Simulation summary

formula & space group & case & method & remark & ∫(ρ↑ − ρ↓) dV over the atom's Voronoi cell [electrons] \\
\hline
4H-silicon carbide & - & F–B complex (FC–BSi), 4H polytype, charge +1, spin 1/2, on the hexagonal site of Si and the quasi-cubic site of C, about C1 symmetry, nucleus: Si with 4 C at 1.88 to 1.89 Å, 2.89 Å from the atom with the most spin & DD-PBE0 on HSE06 geometries & this charge is never the stable one & 0.023 \\
diamond cubic silicon & Fd-3m & Bi-vacancy complex (VSi–BiSi), charge +1, spin 1, about Cs symmetry, nucleus: Si with 3 Si at 2.34 to 2.35 Å, with the most spin, mean of 2 alike & DD-PBE0 on HSE06 geometries & the ground state is unsure & 0.393 \\